Simulation summary

formula	space group	theory	magnetic moment [Bohr magnetons per atom]
tetragonal NbI4Cl	I4, No. 79	r²SCAN+rVV10	0.00